DFT results

HgAg2SiSTe3 in Cm by HSE06 hybrid DFT => me* 0.15 m_0
C10H6O6 in C2/c, at 1.5 GPa by HSE06+D3(BJ) => me* 2.61 m_0